compound  space group  case  method  remark  result  expt.
Cd4SSe3  Pm  -  HSE  -  lattice constant a 7.010 Å; length of lattice vector b 4.301 Å; c-axis lattice parameter 7.454 Å; mass per unit volume 5.310 g/cm^3; average nearest-neighbor distance ⟨d_NN⟩ 2.605 Å; lattice parameter β (conventional cell) 90.02 °  -
ordered Ga0.2Al0.8N  Imm2, no. 44  -0.5% uniaxial strain along [100]  SG4  -  V/N 10.6 Å³ per atom  -
ordered Na0.5Li1.5BF5  C2/m, no. 12  -  r2SCAN+D3(BJ)  -  mean high-frequency relative permittivity 1.806; n_avg (long-wavelength limit, mean over directions) 1.344  -
Li1 Mg1 Na1 S2  P3m1, no. 156  -  GGA-PBEsol  doubtful; without LO-TO splitting  highest phonon wavenumber at q = 0 (without LO–TO splitting) 407 cm-1  -
In3Se2S2  C2/m  -  r2SCAN+D3(BJ)  -  density of states N(E) averaged over approximately E_F ± 0.2 eV 0.176 states/eV per atom  -
wurtzite AlN  P63mc  -1% uniaxial strain along [0001]  HSE06+BSE  -  refractive index at λ = 589 nm from the Bethe–Salpeter equation 2.222  unstrained AlN (P63mc): refractive index = 2.15 (infrared)
Cd2Zn4SeTe5  P3m1  -  r²SCAN  -  lattice constant a 4.366 Å; c-axis lattice parameter 21.58 Å; mass per unit volume 5.608 g/cm^3; average nearest-neighbor distance ⟨d_NN⟩ 2.643 Å  -
ordered CaGe2As0.5P1.5  Pm, no. 6  -  r2SCAN+rVV10+SOC  -  density of states N(E) averaged over approximately E_F ± 0.2 eV 0.060 states/eV per atom  -
Zr3Te  P4/mmm  -  r²SCAN  -  ρ_0 × λ (∥ c) 10.89 10⁻¹⁶ Ω m²  -
ordered In0.25Al0.75P0.25Sb0.75  R3m, no. 160  -2% uniaxial strain along [11-20]  PET-OMAD-S+D3(BJ) (machine-learned potential)  -  V/N 27.0 Å³ per atom  -
Pt1 Ti2 W1  Fm-3m, no. 225  -  EAM (force field)  -  incompressibility 204 GPa  -
Pb2HgSnS4  Pmm2  -  SevenNet-l3i5 (machine-learned potential)  -  V/N 25.2 Å³ per atom  -